Calculated properties

Within r2SCAN, GaO [Amm2] is found to have a shear modulus of 33 GPa and a Young's modulus of 86.5 GPa. Within r2SCAN, CoSbTe [P21/c] is found to have a shear modulus of 71 GPa and a Young's modulus of 173 GPa. Within r2SCAN+rVV10, Mg2PtAu [Fm-3m] is found to have a shear modulus of 32 GPa and a Young's modulus of 87 GPa. RbPrZnS3 [Pnma] was studied in r2SCAN+rVV10, where its shear modulus equals 24 GPa and its Young's modulus equals 61 GPa. SiC7 [P-43m] was studied in r2SCAN, where its shear modulus equals 355 GPa and its Young's modulus equals 795 GPa. Cu7AgP16 [P1] was studied in r2SCAN, where its shear modulus equals 52 GPa and its Young's modulus equals 131 GPa. Within PBEsol, Dy2HfRu3 [P4/mmm] is found to have a shear modulus of 66 GPa and a Young's modulus of 173 GPa. CsInSb2As2 [C2221] was studied in r2SCAN+rVV10, where its shear modulus equals 13 GPa and its Young's modulus equals 32 GPa. TiNbB4 [P6/mmm] was studied in PBEsol, where its shear modulus equals 253 GPa and its Young's modulus equals 585 GPa. Within r2SCAN, CrGe2 [I4/mmm] is found to have a shear modulus of 62 GPa and a Young's modulus of 139 GPa. RhSi4O8N2Br [P21/m] was studied in r2SCAN+rVV10, where its shear modulus equals 19 GPa and its Young's modulus equals 46 GPa. Li2CaYPd2PbBi [P-4m2] was studied in r2SCAN+rVV10, where its shear modulus equals 34 GPa and its Young's modulus equals 88 GPa. InGa12AlN14 [Pmc21] was studied in r2SCAN, where its shear modulus equals 109 GPa and its Young's modulus equals 276 GPa. Within r2SCAN, TiV3C4 [R-3m] is found to have a shear modulus of 222 GPa and a Young's modulus of 536 GPa. TaIrSi [F-43m] was studied in r2SCAN+rVV10, where its shear modulus equals 95 GPa and its Young's modulus equals 252 GPa. Within r2SCAN, Hf2Pt4InSn [P-3m1] is found to have a shear modulus of 59 GPa and a Young's modulus of 161 GPa. LiMg6CoTa4O18 [P3] was studied in r2SCAN+rVV10, where its shear modulus equals 87 GPa and its Young's modulus equals 224 GPa. Within PBEsol, Rh3Ge2 [P-3m1] is found to have a shear modulus of 74 GPa and a Young's modulus of 197 GPa. Within r2SCAN, Sr12Nd4O15 [Im-3m] is found to have a shear modulus of 60 GPa and a Young's modulus of 150 GPa. Zn3Si2O7 [P21] was studied in r2SCAN, where its shear modulus equals 37 GPa and its Young's modulus equals 95 GPa. Within r2SCAN+rVV10, In4Te2S [R-3m] is found to have a shear modulus of 17 GPa and a Young's modulus of 44 GPa. Nd3Ni2Sb3O14 [C2] was studied in r2SCAN+U, where its shear modulus equals 93 GPa and its Young's modulus equals 237 GPa. Within r2SCAN, Be4B6O12S [R3c] is found to have a shear modulus of 125 GPa and a Young's modulus of 311 GPa. CsMnBi [P4/nmm] was studied in r2SCAN+rVV10, where its shear modulus equals 12 GPa and its Young's modulus equals 29 GPa.